Q: What does optB88-vdW//rev-vdW-DF2 give for H loss from HCN* to give CN* and H* on Si-terminated C49-TiSi2(021) (a axis shortest, b axis longest) (remark: the same calculation in rev-vdW-DF2 missed its lab check)?
A: The activation barrier from the adsorbed reactant is 1.09 eV and the energy of the transition state relative to the gas-phase reactant is -0.82 eV.

Task: estimate the r2SCAN + T-matrix and Boltzmann transport result for the K(C) defect in carbon (C) [Fd-3m] (charge +1, 2 unpaired electrons, no free-carrier scattering, 1e20 defects/cm³) (remark: this method missed its lab check on dopants that give free carriers; leaves out scattering by the defect's spin or reorientation).
Answer: lattice thermal conductivity at 300 K (free paths limited by boundaries to 20 nm) 59.4 W/(m K), lattice thermal conductivity at 300 K (free paths limited by boundaries to 100 nm) 149 W/(m K) and lattice thermal conductivity at 300 K (free paths limited by boundaries to 1000 nm) 271 W/(m K)

Task: estimate the rev-vdW-DF2 result for SiBr2N(CH3)2 adsorbed on Si-terminated HfSi(210) (axes b < c < a) (remark: a bond is so stretched that an adsorbate may be little more than its pieces; some starts fell apart, so it may be short-lived).
Answer: shortest bond from adsorbate N to surface Hf 2.47 Å, shortest bond from adsorbate Si to surface Si 2.39 Å, shortest bond from adsorbate Si to surface Hf 3.26 Å, shortest bond from adsorbate Br to surface Hf 2.60 Å, C-N bond length within the adsorbate 1.49 Å and N-Si bond length within the adsorbate 1.89 Å

Q: What does ωB97M(2)//PBE0-D3(BJ) give for the gas-phase reaction InH2(NCO) → InH + HNCO (remark: not checked against measurements)?
A: The activation enthalpy at 298 K (one step) is 207.6 kJ/mol.

Q: What does RPA@PBEsol//r2SCAN+rVV10 give for Mo(CO)6 adsorbed on bare Si(100), with buckled dimers (p(2×2)) (coverage 0.85 per nm², intact) (remark: not checked against measurements; at best metastable, as a reacted form is lower in r2SCAN+rVV10)?
A: The adsorption energy (negative if bound) is -0.47 eV.

Task: estimate the a collision-limit estimate on CCSD(T)//PBE0-D3(BJ) result for the gas-phase reaction [AlH2Br]2 → 2 AlH2Br (remark: not checked against measurements).
Answer: log10 of an upper bound on the high-pressure rate constant in s⁻¹ (200 °C) 3.8, log10 of an upper bound on the high-pressure rate constant in s⁻¹ (300 °C) 6.2 and log10 of an upper bound on the high-pressure rate constant in s⁻¹ (400 °C) 7.8

Q: What does r2SCAN+rVV10 give for one Ru atom on free-standing monolayer 1H-MoS2 with one S vacancy in the upper face, at 4% biaxial tension (where it lands from below)?
A: The Bader charge of Ru is 0.28 e, the Hirshfeld moment of Ru is 0.95 μB, the net spin moment is 0 μB, the shortest Ru-S distance is 2.15 Å and the shortest Ru-Mo distance is 2.77 Å.

Q: What does B2GP-PLYP-D3(BJ)//ωB97X-D3(BJ) give for the gas-phase dissociative ionization e⁻ + Hf(GeH3)Cl3 → Hf(GeH3)Cl2 + Cl⁺ + 2 e⁻ (remark: not checked against measurements)?
A: The thermochemical threshold energy at 0 K is 18.35 eV.

Task: estimate the DFT (LDA) result for the noncentrosymmetric orthorhombic Pca2₁ polymorph of ZrO2 ((111) film at -1% biaxial strain, uniform polarization reversal through the tetragonal structure) (remark: not checked against measurements).
Answer: switching barrier 38.4 meV per formula unit and spontaneous polarization (half the charge switched along c) 58.5 μC/cm²

Q: What does DFT (r2SCAN) give for the Ti(i) defect in CuAu-type In0.5Ga0.5As (an ordered alloy, in the lowest form on its migration path) (remark: a rival form or path lies close; not checked against measurements)?
A: The relaxation volume (charge +2, Fermi level at the valence band top) is 16.0 Å³ and the relaxation volume (charge +2, Fermi level at the conduction band bottom) is 46.8 Å³.

Task: estimate the rev-vdW-DF2 result for N penetration into Al3Sc(111) (Al/Sc termination) (1.1 N atoms/nm², from its most stable site on the surface to that up to 2.15 Å deep) (remark: not checked against measurements).
Answer: overall barrier (without zero-point energy) 0.34 eV, zero-point correction to the barrier -0.03 eV and rate prefactor (300 °C) 7.9e+12 s⁻¹

Q: What does CCSD(T)//ωB97X-D3(BJ) give for the gas-phase dissociative ionization e⁻ + InMe(iPr) → InMe + iPr⁺ + 2 e⁻ (remark: not checked against measurements)?
A: The thermochemical threshold energy at 0 K is 8.12 eV.